We ran PET-OMat-S (machine-learned potential) on the (010) surface of Cu2SnS3 (Fdd2) (17.1 Å film) and found that its γ_surf is 0.39 J m-2.

We ran optB88-vdW on a (101)-oriented surface of SnZr2 (I4/mcm, no. 140) (thickness t = 8.7 Å) (remark: doubtful: it includes the strain energy of another functional's geometry) and found that its γ_surf is 1.57 J m-2.

When the (010) surface of Sn2BiSbSe5 (Cm) (11.7 Å film) is calculated with DFT (PBEsol), the γ_surf is 0.20 J m-2.

We ran SevenNet-l3i5 (machine-learned potential) on a (010)-oriented surface of Co6FeGa3 (P21/m, no. 11) (thickness t = 4.0 Å) and found that its γ_surf is 1.44 J m-2.

When a (100)-oriented surface of BaBiGePt2 (P21/m, no. 11) (thickness t = 4.8 Å) is calculated with PET-OMAD-S (machine-learned potential), the γ_surf is 0.52 J m-2.

We ran r2SCAN meta-GGA on a (001)-oriented surface of BaMgS2 (Pnma, no. 62) (thickness t = 6.9 Å) and found that its γ_surf is 0.61 J m-2.

When a (100)-oriented surface of Ag2CaGeSi (I4mm, no. 107) (thickness t = 8.5 Å) is calculated with DFT-LDA (remark: doubtful: it includes the strain energy of another functional's geometry), the γ_surf is 1.18 J m-2.

We ran HISS on a (100)-oriented surface of CuLaPdSn2 (P4/nmm, no. 129) (thickness t = 6.7 Å) (remark: doubtful: it includes the strain energy of another functional's geometry) and found that its γ_surf is 1.18 J m-2.

We ran PET-OMat-S (machine-learned potential) on a (100)-oriented surface of AlCo2Zr2 (P4/mbm, no. 127) (thickness t = 10.3 Å) and found that its γ_surf is 1.77 J m-2.

We ran r2SCAN+rVV10+SOC on a (110)-oriented surface of AgPtScZn (F-43m, no. 216) (thickness t = 9.0 Å) and found that its γ_surf is 1.36 J m-2.

We ran DFT (PBEsol) on a (100)-oriented surface of AgRh2Zr2 (P4/mbm, no. 127) (thickness t = 3.7 Å) and found that its γ_surf is 2.00 J m-2.

We ran vdW-DF-C09 on a (10-10)-oriented surface of IrLa3Mg3Pd2 (P-62m, no. 189) (thickness t = 6.5 Å) (remark: doubtful: it includes the strain energy of another functional's geometry) and found that its γ_surf is 1.34 J m-2.

We ran HSEsol on a (11-20)-oriented surface of CaGe2LaNi4 (P-6m2, no. 187) (thickness t = 10.2 Å) (remark: doubtful: it includes the strain energy of another functional's geometry) and found that its γ_surf is 1.50 J m-2.

When a (100)-oriented surface of Ac2CsF7 (Cmmm, no. 65) (thickness t = 3.9 Å) is calculated with r2SCAN+SOC (remark: doubtful: it includes the strain energy of another functional's geometry), the γ_surf is 0.45 J m-2.

We ran HSE06 hybrid DFT on the (100) surface of MgAgCu2 (I-4m2) (3.8 Å film) (remark: doubtful: it includes the strain energy of another functional's geometry) and found that its γ_surf is 1.03 J m-2.

When a (110)-oriented surface of CTiV (I41md, no. 109) (thickness t = 4.3 Å) is calculated with vdW-DF-cx (remark: doubtful: it includes the strain energy of another functional's geometry), the γ_surf is 2.48 J m-2.